Si4GeSn3 [R3m, No. 160], (0001) in-plane biaxial strain of +1.6%, no out-of-plane cell relaxation | GGA-PBEsol | calculated band gap 0.00 eV
InGaPAs [C2, No. 5], chemically ordered, C2 | GGA-PBE (remark: doubtful: the gap is so narrow that the bands may be crossed or inverted) | calculated band gap 0.13 eV
WS2 (tungsten sulfide) [P6_3/mmc, No. 194], at the lattice parameters of WSe2 | PBEsol0 | calculated band gap 1.82 eV [experiment: unstrained WS2 (2H, P63/mmc): band gap 1.35 eV (bulk)]
HfSn2S6, sheet | HSE03 | calculated band gap 1.64 eV